DFT results

Formula; Symmetry; Theory; Formation energy [eV per atom]
NiPd3Cu4; No. 229; r2SCAN; 0.0
LuO(OH); No. 62; r2SCANh; -2.9
RbAuBr3; No. 12; r2SCAN; -1.0
FeNbO4; I41md; r2SCAN+U; -2.4
La2TaN2; No. 129; r2SCAN; -1.2
TlW2O5N; No. 46; r2SCAN; -1.8
SrHf2O4F2; No. 15; r2SCAN; -3.9
RuP4; C2221; PBE; -0.4
KCu2ClF5; No. 9; r2SCAN+rVV10; -1.9
LiAsO3; No. 62; r2SCANh; -1.7
KAg2BS3; No. 2; r2SCAN+rVV10; -0.6
CsNbCl3; No. 194; PBE; -1.3